First-principles data

Formula & Case & Functional & Remark & log_10 k(100 °C) for barrier crossing by the adsorbed reactant (k in s⁻¹) & log_10 k(200 °C) for barrier crossing by the adsorbed reactant (k in s⁻¹) & log_10 k(300 °C) for barrier crossing by the adsorbed reactant (k in s⁻¹) & log_10 k(400 °C) for barrier crossing by the adsorbed reactant (k in s⁻¹) \\
\hline
β-Si3N4(0001) terminated with 6.0 NH2 and 6.0 NH groups per nm² & reaction N-H* + Ti(C5Me5)(OMe)3 → N-Ti(C5Me5)(OMe)2* + MeOH (first ligand exchange), simulation cell of area 1.50 nm² & transition-state theory on HSE06-D3(BJ)//r2SCAN+rVV10 & r2SCAN+rVV10 missed its lab check on barriers & -6.2 & -2.5 & 0.0 & 1.7 \\